Computed values

zinc-blende HgSe(110) surface, 15.5 Å film; GGA-PBEsol (remark: doubtful: it includes the strain energy of another functional's geometry); surface formation energy: 0.2 J m-2
ordered Ta0.5Nb0.5B(010) surface (Amm2), 9.8 Å film; DFT-LDA (remark: doubtful: it includes the strain energy of another functional's geometry); surface formation energy: 4.6 J m-2
beta-Si3N4 (P63/m), neutral O interstitial, 28-atom cell, N-rich; r²SCAN (remark: doubtful: it includes the strain energy of another functional's geometry); defect formation enthalpy ΔH_f: 1.7 eV
SZr(001) surface (P4/nmm), 5.4 Å film; DFT-LDA; average nearest-neighbor distance: 2.568 Å; separation of the film's two opposite outermost atomic planes: 3.168 Å; minimum atomic pair distance r_min: 2.568 Å
MnSiSb2 (P3m1), (11-20) surface, 8.1 Å film; GGA-PBEsol; net spin moment: 0.7 μ_B/atom
SSb2Te2, 2D sheet; HSE06@PBE; calculated energy band gap: 1.0 eV
ordered Zr0.5Ti0.5S3, 2D sheet; GGA-PBEsol; orientationally averaged effective hole mass (harmonic average): 0.425 mₑ; average in-plane Young's modulus of the sheet: 87.96 N/m; mixing enthalpy ΔH_mix with respect to TiS3 and ZrS3 in the same 2D structure: 16.99 meV atom⁻¹
AsBiGeSe4, 2D sheet; r²SCAN (remark: doubtful); valence band maximum below the vacuum level: 5.0 eV
K2MnO7V2 (P-421m), Zr atom occupying a vanadium lattice site, 1 in 4; HSE; calculated energy separation between the highest filled and lowest empty states: 1.649 eV; net μ_spin per cell: 9 μB; maximum site-projected spin moment: 4.394 μB
ordered GeS0.5Te0.5 (Cm); HSE06@PBE; calculated E_g^dir: 0.764 eV
N2SiZn(11-20) surface (R3m), 4.6 Å film; HSE06@PBE; valence band maximum below the vacuum level: 6.6 eV
NaCuAs (P63/mmc), neutral Na vacancy, 24-atom cell; GGA-PBE; density of states within about 0.4 eV of the Fermi energy: 0.627 states/eV per atom
Ga3In3Se4Te2 (Cm), 2D sheet, 1 layer; revPBE+D3(BJ) (remark: doubtful: it includes the strain energy of another functional's geometry); ΔE_f: -0.3 eV/atom
LiMg2Ga (Fm-3m), Ag substituting for Li, 1 in 8; r2SCAN+rVV10 (remark: doubtful: the k-mesh, or the interpolation on it, may be too coarse); density of states within about 0.4 eV of the Fermi energy: 0.204 states/eV per atom
LaYO3 (P2/m), neutral La vacancy, 30-atom cell, from the pure elements; MACE-MPA-0 (machine-learned potential); defect formation enthalpy ΔH_f: 9.6 eV
Ba3NNa (P63/mmc), C atom occupying a N lattice site, 1 in 6; r²SCAN; unit-cell parameter a: 8.527 Å; c-axis lattice parameter: 6.994 Å; average bond length at the dopant site (6 nearest neighbors): 2.775 Å; ΔV_atom/V_atom: 0.966 %
wurtzite ZnS (P63mc), (11-20) surface, 5.8 Å film; r²SCAN; average nearest-neighbor distance: 2.271 Å; separation of the film's two opposite outermost atomic planes: 4.018 Å; minimum atomic pair distance r_min: 2.241 Å
ferruccite (NaBF4) (Cmcm), (001) surface, 6.9 Å film; GGA-PBE; valence band maximum below the vacuum level: 9.2 eV
BC8 Ge, substitutional Sb, 3.12% Sb; GFN1-xTB (tight binding); density of states within about 0.4 eV of the Fermi energy: 0.259 states/eV per atom
CdBr2, neutral Br vacancy in a sheet, 36-atom cell, Br-rich; PET-OMat-S (machine-learned potential); defect formation enthalpy ΔH_f: 2.2 eV
ordered Ta0.5Nb0.5P(010) surface (Pc), 14.1 Å film; PET-MAD-S 1.6 (machine-learned potential); surface formation energy: 2.3 J m-2
Mo5Ti (P2/m); WC (remark: doubtful: it includes the strain energy of another functional's geometry); ΔE_f: -0.1 eV/atom
Mn2P2Sr (P-3m1), neutral missing Mn atom, 30-atom cell, from the pure elements; GGA-PBEsol; defect formation enthalpy ΔH_f: 1.5 eV
LiSbZn (P63mc); PET-OMAD-S (machine-learned potential); mean atomic volume: 20 Å³ per atom